{"compound": "a-In-Ga-Zn-O (In:Ga:Zn = 2:2:1) containing an H_i defect", "system": "structure 2, 168 atoms per cell", "method": "r2SCAN + transition-state theory", "remark": "a learned potential made the glass; not checked against measurements", "ratio of the proton's diffusivity to the deuteron's (at 100 °C)": 3.3, "ratio of the proton's diffusivity to the deuteron's (at 200 °C)": 2.5, "ratio of the proton's diffusivity to the deuteron's (at 300 °C)": 2.1, "ratio of the proton's diffusivity to the deuteron's (at 400 °C)": 1.8}
{"compound": "clean Si(100)-p(2×2) with buckled dimers", "system": "Ta atom (bonded to 5 Cl, and to Si of the surface) of intact adsorbed TaCl5, adsorbed at an areal density of 0.85/nm²", "method": "r2SCAN ΔSCF on r2SCAN+rVV10 geometries", "remark": "not checked against measurements; partly dissociated, with a bond stretched by over 18%; at best metastable, as a reacted form is lower; less sure for a transition metal in a compound", "initial-state part of the Ta 4f7/2 shift (relative to Ta bonded to 5 Cl in gaseous TaCl5) [eV]": -0.11}